First-principles data

PBE0-D3(BJ)/SMD//B3LYP-D4 predicts that the reaction of S(O)₂(OH)(OOH) with SiH(OSiH₃)₃ in water to give H₂SO₄ and Si(OH)(OSiH₃)₃ (undissociated solutes at 1 mol L⁻¹ in pure water, no explicit solvent molecules) (remark: checked against only a few measurements) has a Gibbs free energy of reaction at 25 °C of -458.7 kJ mol⁻¹.
LC-ωPBE-D3(BJ)/SMD//B3LYP-D4 predicts that the aqueous reaction H2O2 + HfF3(NH2) → NH3 + HfF3(OOH) (undissociated molecules at 1 mol/L in pure water, no explicit solvent) (remark: checked against only a few measurements) has a Gibbs free energy of reaction at 25 °C of -67.2 kJ mol⁻¹.
r²SCAN-D4/SMD//B3LYP-D4 gives the reaction of Br₂ with Cd(OH)(TeH)(H₂O)₂ in water to give TeHBr and CdBr(OH)(H₂O)₂ (undissociated solutes at 1 mol L⁻¹ in pure water, no explicit solvent molecules) (remark: checked against only a few measurements) a Gibbs free energy of reaction at 25 °C of -150.7 kJ mol⁻¹.
LC-ωPBE-D3(BJ)/SMD//B3LYP-D4 gives the aqueous reaction HBr + Zn(OH)(TeH)(H2O)2 → ZnBr(OH)(H2O)2 + TeH2 (undissociated molecules at 1 mol/L in pure water, no explicit solvent) (remark: checked against only a few measurements) a Gibbs free energy of reaction at 25 °C of -46.8 kJ mol⁻¹.
ωB97M-V/SMD//B3LYP-D4 predicts that the aqueous reaction H2O + H16GeOSi9 (SMILES O[Si]12[SiH2][SiH]3[SiH2][SiH]([SiH2][SiH]([SiH2]3)[GeH2]1)[SiH2]2) → H18GeO2Si9 (SMILES O[Si]1(O)[SiH2][SiH]2[SiH2][SiH]([GeH3])[SiH2][SiH]([SiH2]2)[SiH2]1) (undissociated solutes at 1 mol L⁻¹ in pure water, no explicit solvent molecules) (remark: checked against only a few measurements) has a Gibbs free energy of reaction at 25 °C of -40.7 kJ mol⁻¹ and an electronic energy difference ΔEel (products minus reactants) of -63.5 kJ mol⁻¹.
LC-ωPBE-D3(BJ)/SMD//B3LYP-D4 gives the aqueous reaction HCl + AlCl2(PH2)(H2O) → PH3 + AlCl3(H2O) (undissociated molecules at 1 mol/L in pure water, no explicit solvent) (remark: checked against only a few measurements) a Gibbs free energy of reaction at 25 °C of -109.7 kJ mol⁻¹.
PBE0-D3(BJ)/SMD//B3LYP-D4 predicts that the aqueous reaction HF + C2H8O2Si2 (SMILES O[Si]1(O)C[SiH2]C1) → SiF(OH)2(CH2SiH2CH3) (undissociated solutes at 1 mol L⁻¹ in pure water, no explicit solvent molecules) (remark: checked against only a few measurements; the continuum hydrates HF too weakly) has a Gibbs free energy of reaction at 25 °C of -182.4 kJ mol⁻¹.
DLPNO-CCSD(T)/CBS//B3LYP-D4 plus ωB97M-V/SMD solvation predicts that the reaction of Si(CH₃)₂(CH₂Cl)(OSiH₃) with HF in water to give SiF(CH₃)₂(CH₂Cl) and SiH₃(OH) (undissociated solutes at 1 mol L⁻¹ in pure water, no explicit solvent molecules) (remark: checked against only a few measurements; the continuum hydrates HF too weakly) has a Gibbs free energy of reaction at 25 °C of -28.6 kJ mol⁻¹.
ωB97M-V/SMD//B3LYP-D4 gives the aqueous H₂O₂ + TiF₃(OSi(OH)₃) reaction that gives TiF₃(OOH) + Si(OH)₄ (undissociated solutes at 1 mol L⁻¹ in pure water, no explicit solvent molecules) (remark: checked against only a few measurements) a Gibbs free energy of reaction at 25 °C of 0.0 kJ mol⁻¹ and an electronic energy difference ΔEel (products minus reactants) of 3.7 kJ mol⁻¹.
PBE0-D3(BJ)/SMD//B3LYP-D4 predicts that the reaction Si(NH₂)₃(OSi(OH)₃) + H₂O = Si(OH)(NH₂)₃ + Si(OH)₄ (aqueous, as written) (undissociated solutes at 1 mol L⁻¹ in pure water, no explicit solvent molecules) (remark: checked against only a few measurements) has a Gibbs free energy of reaction at 25 °C of 9.6 kJ mol⁻¹.
PBE0-D3(BJ)/SMD//B3LYP-D4 predicts that the aqueous reaction HF + SiF3(Si(GeH3)2(SiH3)) → SiF4 + SiH(GeH3)2(SiH3) (undissociated molecules at 1 mol/L in pure water, no explicit solvent) (remark: checked against only a few measurements; the continuum hydrates HF too weakly) has a Gibbs free energy of reaction at 25 °C of -97.6 kJ mol⁻¹.
DLPNO-CCSD(T)/CBS//B3LYP-D4 plus ωB97M-V/SMD solvation predicts that the aqueous H₂O + Si(OH)₃(OSi(OSiH₃)₃) reaction that gives Si(OH)₄ + Si(OH)(OSiH₃)₃ (undissociated solutes at 1 mol L⁻¹ in pure water, no explicit solvent molecules) (remark: checked against only a few measurements) has a Gibbs free energy of reaction at 25 °C of 3.6 kJ mol⁻¹.
ωB97M-V/SMD//B3LYP-D4 gives the reaction of CH₃C(O)OOH with Si(OH)₃(SbH₂) in water to give CH₃COOH and Si(OH)₃(OSbH₂) (undissociated solutes at 1 mol L⁻¹ in pure water, no explicit solvent molecules) (remark: checked against only a few measurements) a Gibbs free energy of reaction at 25 °C of -438.5 kJ mol⁻¹ and an electronic energy difference ΔEel (products minus reactants) of -444.6 kJ mol⁻¹.
ωB97M-V/C-PCM//B3LYP-D4 gives the reaction of HF with GeF(OH)₂(GeH₃) in water to give GeH₄ and GeF₂(OH)₂ (undissociated solutes at 1 mol L⁻¹ in pure water, no explicit solvent molecules) (remark: checked against only a few measurements) a Gibbs free energy of reaction at 25 °C of -21.0 kJ mol⁻¹.
PBE0-D3(BJ)/SMD//B3LYP-D4 gives the aqueous reaction H3PO4 + Cd(OH)(SH)(H2O)2 → P(O)(OH)2(OCd(OH)(H2O)2) + H2S (undissociated molecules at 1 mol/L in pure water, no explicit solvent) (remark: checked against only a few measurements) a Gibbs free energy of reaction at 25 °C of -5.1 kJ mol⁻¹.
r²SCAN-D4/SMD//B3LYP-D4 predicts that the reaction H₃PO₄ + Ga(NH₂)₂(NH₃)(NHGa(NH₂)₂(NH₃)) → P(O)(OH)₂(OGa(NH₂)₂(NH₃)) + Ga(NH₂)₃(NH₃) in aqueous solution (undissociated solutes at 1 mol L⁻¹ in pure water, no explicit solvent molecules) (remark: checked against only a few measurements) has a Gibbs free energy of reaction at 25 °C of -130.7 kJ mol⁻¹.